| Compound | System | Method | Remark | Reactive adsorption energy from the gas (negative if exothermic) [eV] |
|---|---|---|---|---|
| GeCl4 adsorbed on Si0.5Ge0.5(100)-(2×1), with one H on each dimer atom | coverage 0.82 per nm², reacted: split into GeCl3 (on Ge) and Cl (on Si), 1 Ge-Cl bond opened | rev-vdW-DF2//r²SCAN+rVV10 | not checked against measurements; one random arrangement of the alloy; other products may be lower | -1.01 |
| NH2 adsorbed on Si(100)-(2×1), with one NH2 and one H on each dimer, and every NH2 on the same side of the row | coverage 0.85 per nm², reacted: its N on 2 Si, inserted into a surface bond, and in the surface 1 Si-Si bond opened | RPBE-D3//r²SCAN+rVV10 | not checked against measurements; electrons probably enter the slab's conduction band, so it's sensitive to the cell and method; other products may be lower | -2.15 |